{"compound": "Ag2Li2RbBr5", "space_group": "C2", "method": "r²SCAN", "density [g/cm³]": 4.17, "energy above competing phases [meV/atom]": 29, "cohesive energy [eV/atom]": 2.88}
{"compound": "La2Ca2O3Te2", "space_group": "I4/mmm", "method": "r²SCAN", "formation energy [eV/atom]": -2.8}